UCuPO(100) surface [No. 129] (3.7 Å film) was studied in rVV10, where its magnetic moment equals 0.50 μB/atom.

Within LDA, neutral Al on the As site in Al₃P₂As [No. 115] (48-atom cell, from the pure elements) (remark: doubtful: it includes the strain energy of another functional's geometry) is found to have a formation energy of 3.40 eV.